DFT results

Q: What does DFT (PBEsol) give for the (010) surface of Pt3Au2Ag (Amm2) (8.3 Å film)?
A: The surface energy γ is 1.74 J/m^2.

Task: estimate the DFT (PBE) result for the (010) surface of orthorhombic titanium molybdenum phosphide TiMoP2 (#44) (8.3 Å slab).
Answer: surface energy γ 2.45 J/m^2

Q: What does DFT (PBEsol) give for the (100) surface of MgGeO3 (C2/m) (12.4 Å film)?
A: The surface energy γ is 0.36 J/m^2.

Task: estimate the PET-OMat-S (machine-learned potential) result for the (001) surface of orthorhombic TaNb2CN2 (#71) (4.7 Å slab).
Answer: surface energy γ 1.53 J/m^2